{"compound": "Sr3Bi2", "space_group": "R-3c", "method": "r2SCAN-L", "calculated largest gap near E_F [eV]": 0.800, "calculated electronic gap between occupied and empty levels [eV]": 0.800}
{"compound": "Ta7Mo", "space_group": "No. 2", "system": "hafnium on the tantalum site (next to 4 Mo and 4 Ta), 1/28 substitution", "method": "DFT (PBEsol)", "cell parameter a [Å]": 3.264, "unit cell dimension b [Å]": 4.614, "unit cell dimension c [Å]": 9.672, "⟨d_NN⟩ (dopant site, 8-fold coordination) [Å]": 2.879, "relative change in volume per atom [%]": 0.570}
{"compound": "ScPtIn2", "space_group": "No. 63", "system": "(001) surface, thickness t = 15.1 Å", "method": "DFT (PBEsol)", "E_vac − E_F [eV]": 4.05}
{"compound": "Cs2KInF4", "space_group": "No. 8", "method": "SCAN", "remark": "doubtful: it includes the strain energy of another functional's geometry", "E_mix (ref. Cs3InF4 and K3InF4, both R3m) [meV per atom]": 29.91}
{"compound": "LaO2", "space_group": "No. 71", "system": "titanium on the lanthanum site, 1/10 substitution", "method": "hybrid DFT (HSE06)", "calculated electronic gap between occupied and empty levels [eV]": 2.422, "M_tot per cell [Bohr magnetons]": 1, "largest local spin magnetic moment μ_spin [Bohr magnetons]": 0.735}
{"compound": "Sc4AsS3", "space_group": "No. 139", "system": "(100) surface, thickness t = 10.4 Å", "method": "WC", "E_vac − E_F [eV]": 2.96}
{"compound": "Ba2NbN3", "space_group": "No. 15", "system": "(001) surface, thickness t = 19.7 Å", "method": "DFT (r2SCAN)", "surface energy σ [J/m²]": 0.73}
{"compound": "In2TeSe", "space_group": "No. 187", "method": "N12", "calculated electronic gap between occupied and empty levels [eV]": 0.021}
{"compound": "Sr2Pt4Zn3In", "space_group": "No. 115", "system": "neutral indium antisite on the strontium site, 30-site supercell, all Δμ = 0 relative to the elemental phases", "method": "OFR2", "remark": "doubtful: it includes the strain energy of another functional's geometry", "defect formation energy [eV]": 2.29}
{"compound": "LaIrCoP2", "space_group": "I-4m2", "method": "DFT (r2SCAN)", "N(E) within ~0.4 eV of E_F [states/eV per atom]": 0.594}
{"compound": "Y2Pt3Cu", "space_group": "No. 194", "system": "(10-10) surface, thickness t = 4.7 Å", "method": "HISS", "remark": "doubtful: it includes the strain energy of another functional's geometry", "surface energy σ [J/m²]": 1.59}
{"compound": "MoNi3", "space_group": "No. 194", "method": "DFT (r2SCAN)", "N(E) within ~0.4 eV of E_F [states/eV per atom]": 1.011}